Calculated properties

TiN(111) fully covered by NH groups sitting where the next N atoms would be, reaction N-H* + MoOCl4 → N-MoOCl3* + HCl, simulation cell cross-section 0.93 nm²
functional: r²SCAN+rVV10
remark: not checked against measurements
reaction energy between isolated reactants and isolated products: -0.92 eV
overall reaction energy, separated reactants to separated products (annealed surface): -1.45 eV

clean W(110), reaction [C6H5O]* + Hf(NMe2)4 → NMe2* + [C6H5O]Hf(NMe2)3* (Hf(NMe2)4 = tetrakis(dimethylamido)hafnium) at a full inhibitor layer of phenol (bound by phenol → C6H5O* + ½ H2; 2.7 per nm²), 1.48 nm² supercell, gas pressure 10 Pa
functional: transition-state theory on r²SCAN+rVV10
remark: not checked against measurements; an unconfirmed saddle; with estimated vibrations
log10 of the pre-exponential factor for the reaction from the adsorbed state in s⁻¹ at 250 °C: 8.5
log10 of the surface reaction rate constant relative to the adsorbed state, k in s⁻¹, T = 250 °C: -2.7